DFT results

| Formula | Space group | Case | Functional | Result |
|---|---|---|---|---|
| rhombohedral CoIr3Nb2 | R-3m | - | DFT-LDA | average DOS within approximately ±0.2 eV of the Fermi level 1.366 states/eV per atom; largest on-site spin moment 0.000 Bohr magnetons |
| tetragonal Co2PdPt5 | I4/mmm | -1.2% [001] uniaxial strain | r²SCAN+rVV10 | average DOS within approximately ±0.2 eV of the Fermi level 0.774 states/eV per atom; spin polarisation near the Fermi level -19.41 %; largest on-site spin moment 2.265 Bohr magnetons; uniaxial tensile stress (negative in compression) -2.347 GPa |
| SrTaN2 | R-3m | - | AM05 | average DOS within approximately ±0.2 eV of the Fermi level 0.345 states/eV per atom; mean Fermi speed 5.754 10⁵ m/s |
| tetragonal MoPdTi | P4/nmm | - | optB88-vdW | average DOS within approximately ±0.2 eV of the Fermi level 0.642 states/eV per atom |
| rhombohedral F3Pd | R-3c | under +5.4% shear between [1-100] and [11-20] | optB88-vdW | average DOS within approximately ±0.2 eV of the Fermi level 0.737 states/eV per atom; strain energy 1.975 meV atom⁻¹; tangential stress 1.085 GPa |
| monoclinic NiSiV | C2/m | at the lattice parameters of TaNiSi | DFT-LDA | average DOS within approximately ±0.2 eV of the Fermi level 0.844 states/eV per atom |
| BaNi | P63/mmc | - | r²SCAN+rVV10 | average DOS within approximately ±0.2 eV of the Fermi level 0.736 states/eV per atom |
| tetragonal Al2PtRh | I4/mmm | - | HSE06 hybrid DFT | average DOS within approximately ±0.2 eV of the Fermi level 0.194 states/eV per atom; mean Fermi speed 11.27 10⁵ m/s |